Computed values

When the (100) surface of Cs2NaCoF6 [C2/m] (ending in Cs over F) is calculated with r2SCAN+U, the surface energy σ is 0.3 J m⁻².
When the (In<sub>Si</sub> + Te<sub>Si</sub>) complex in Si is calculated with r2SCAN meta-GGA, the pair binding energy for In<sub>Si</sub><sup>-</sup> + Te<sub>Si</sub><sup>2+</sup> → (In<sub>Si</sub>-Te<sub>Si</sub>)<sup>+</sup> (positive if bound) is 1.32 eV.
When the (As<sub>Si</sub> + V<sub>Si</sub>) complex in 4H-SiC [P6<sub>3</sub>mc, no. 186] is calculated with HSE06 hybrid DFT (remark: As_Si–v_Si can rearrange into a lower defect), the (-/2-) defect level above the top of the valence band is 2.31 eV, the (-/2-) defect level below the bottom of the conduction band is 0.83 eV, the (2-/3-) defect level above the top of the valence band is 2.74 eV and the (2-/3-) defect level below the bottom of the conduction band is 0.40 eV.
We ran HSE06 hybrid DFT on the (100) surface of strontium hafnium vanadium oxide (SrHfVO<sub>5</sub>) [C2/c, no. 15] (outermost layer O, subsurface O and SrHfVO, from the bulk band edges) and found that its electron affinity (EA) is 2.9 eV.
We ran r2SCAN+rVV10 on SnZrSe<sub>2</sub>S<sub>2</sub> [Pmn2<sub>1</sub>, no. 31] and found that its E<sub>f</sub> is -1.0 eV/atom.
We ran HSE06 hybrid DFT on the (102) surface of copper tantalum sulfide (CuTaS<sub>3</sub>) [Pnma, no. 62] (outermost layer S, subsurface S, from the bulk band edges) and found that its electron affinity (EA) is 5.2 eV.
We ran r2SCAN+rVV10 with HSE06 band edges on Al on Zn's site in MgZnSe2 [P-4m2] (in the growth that favours it most) (remark: further charges may be stable) and found that its midgap formation energy is -0.41 eV.
We ran DD-RSH-CAM on N on O's site in Ba2InTaO6 [Fm-3m] (remark: further charges may be stable) and found that its (0/-) defect level above the top of the valence band is 2.82 eV and its (0/-) defect level below the bottom of the conduction band is 4.33 eV.
When cadmium hopping between interstitial positions in rock-salt CdO (ion charge: 2, path: the easiest) is calculated with r2SCAN on a learned potential's paths, the migration energy is 0.03 eV.
We ran r2SCAN meta-GGA on a V<sub>O</sub> center in theta-Al<sub>2</sub>O<sub>3</sub> and found that its metastable (2+/+) defect level above the top of the valence band is 2.63 eV and its metastable (+/0) defect level above the top of the valence band is 2.21 eV.
We ran r2SCAN meta-GGA on orthorhombic TiGd<sub>2</sub>O<sub>5</sub> and found that its atomic volume is 14 Å³/atom.
When the (110) surface of HgTlAsS<sub>3</sub> [Cmce, no. 64] (outermost layer Tl, subsurface S and 2 S, from the bulk band edges) is calculated with r2SCAN+rVV10, the electron affinity (EA) is 4.0 eV.
We ran r2SCAN with HSE06 band edges on a Cr<sub>Ge</sub> center in AgGeSiP<sub>3</sub> [Cm, no. 8] (remark: further charges may be stable) and found that its number of unpaired electrons per defect of charge -1 is 3.
When a neutral V<sub>Te</sub> center in SrGeTeO<sub>6</sub> [P312, no. 149] (Te-rich conditions) is calculated with r2SCAN meta-GGA, the formation energy E<sub>f</sub> is 10.8 eV.
We ran r2SCAN meta-GGA on the (001) surface of lanthanum titanium oxide (La<sub>3</sub>Ti<sub>2</sub>O<sub>7</sub>) [I4/mmm, no. 139] (outermost layer O, subsurface La) and found that its WF is 2.3 eV.
We ran r2SCAN with HSE06 band edges on Ga vacancy in beta-Ga2O3 [C2/m] (site 4i at 0.09 0 0.29) (remark: further charges may be stable) and found that its full width at half maximum of the emission band at 300 K for electron capture at charge -2 is 0.66 eV.
We ran r2SCAN meta-GGA on the (210) surface of lanthanum hafnium oxide (La<sub>2</sub>HfO<sub>5</sub>) [Pnma, no. 62] (outermost layer 3 O, subsurface 2 O, from the bulk band edges) and found that its electron affinity (EA) is 1.6 eV.
We ran r2SCAN meta-GGA on the (10-11) surface of hafnium copper phosphide (HfCu<sub>2</sub>P<sub>2</sub>) [P-3m1, no. 164] (outermost layer Cu, subsurface P) and found that its WF is 4.2 eV.
We ran r2SCAN+rVV10 on the (110) surface of antifluorite Rb<sub>2</sub>O (outermost layer a half layer of Rb<sub>2</sub>O, subsurface Rb<sub>2</sub>O) and found that its energy of occupied surface states above the valence band maximum is 0.17 eV, its empty surface state depth below E<sub>C</sub> is 0.85 eV and its isotropic surface stress f (tensile positive) is 0.6 N/m.
When the (102) surface of ordered Cd<sub>0.75</sub>Zn<sub>0.25</sub>Te [I-42m, no. 121] (outermost layer Te, subsurface Cd<sub>3</sub>ZnTe<sub>2</sub>, from the bulk band edges) is calculated with HSE06 hybrid DFT, the E<sub>vac</sub> − E<sub>VBM</sub> is 5.7 eV.
When manganese gallium selenide (MnGaSe<sub>3</sub>) [C2/m, no. 12] is calculated with r2SCAN+rVV10, the E<sub>exfol</sub> is 20.1 meV Å⁻², the energy of exfoliation is 48 meV per atom, the monolayer IP is 6.49 eV and the electron affinity of the monolayer is 5.85 eV.
When interstitial H in CaIn2O4 [Fd-3m] (in the growth that favours it most) is calculated with r2SCAN with HSE06 band edges, the defect formation energy of the +1 charge state for E<sub>F</sub> at the valence band edge is -1.45 eV, the defect formation energy of the 0 charge state for E<sub>F</sub> at the valence band edge is 2.06 eV and the defect formation energy of the -1 charge state for E<sub>F</sub> at the valence band edge is 6.36 eV.
We ran r2SCAN+rVV10 on C<sub>12</sub>H<sub>8</sub>N<sub>4</sub>Nd<sub>2</sub>O<sub>14</sub> [C2/c, no. 15] (remark: 4f levels left out) and found that its E<sub>exfol</sub> is 42.0 meV Å⁻², its energy of exfoliation is 47 meV per atom, its rigid-layer exfoliation energy is 54.2 meV Å⁻² and its monolayer IP is 6.49 eV.
We ran r2SCAN meta-GGA on SrTiO3 [P4mm] and found that its d<sub>NN</sub>(Ti–O) is 1.88 Å and its d<sub>NN</sub>(Sr–O) is 2.72 Å.